GGA-PBEsol predicts that Sr3Al2Si4 [P-3m1] has a logarithmic average phonon frequency ω_log of 15.3 meV, a clean-limit London penetration depth of 68 nm, a ξ0 (clean limit) of 153 nm, a relative width of the superconducting gap distribution on the Fermi surface of 93 % and a product λ⟨ω²⟩ of EPC constant and mean square phonon frequency of 266 meV².

HSE gives LiGe2N3 [Cmc21] a cell volume per atom of 11.0 Å3/atom.

r²SCAN+rVV10 predicts that Rb3TaO4 [Cmc21] has an E_f of -2.43 eV/atom.

r²SCAN gives inverse perovskite LiSrF3 (remark: without LO-TO splitting) a highest optical phonon frequency at Γ of 494 1/cm.